{"formula": "La2AgCu", "sg": "Fm-3m, #225", "xc": "MACE-MPA-0 (machine-learned potential)", "min. optical phonon freq. at Γ (imag. as negative) [1/cm]": 50.01}
{"formula": "MgCd3Zn2Se6", "sg": "P3m1", "case": "+0.8% biaxial strain in the (11-20) plane", "xc": "HSE06", "mean atomic volume [A^3/atom]": 26.8}
{"formula": "HfZrO4", "sg": "Pmn21", "xc": "TM", "ΔH_mix relative to HfO2 (Pnma) and ZrO2 (Pnma) [meV atom⁻¹]": 1.208}
{"formula": "MgCuInSn", "sg": "P3m1, #156", "xc": "HSE06", "mean atomic volume [A^3/atom]": 22.3}